{"compound": "Ca4As2S", "space_group": "I-42d", "method": "r2SCAN+rVV10", "modulus of rigidity (G) [GPa]": 31, "modulus of elasticity [GPa]": 78}
{"compound": "BaCa2(AsO4)2", "space_group": "R-3", "method": "r2SCAN", "modulus of rigidity (G) [GPa]": 38, "modulus of elasticity [GPa]": 99}
{"compound": "Ba2SrIr", "space_group": "Immm", "method": "r2SCAN+rVV10", "modulus of rigidity (G) [GPa]": 9, "modulus of elasticity [GPa]": 23}
{"compound": "BiZr4Te3", "space_group": "Pmmn", "method": "r2SCAN", "modulus of rigidity (G) [GPa]": 28, "modulus of elasticity [GPa]": 67}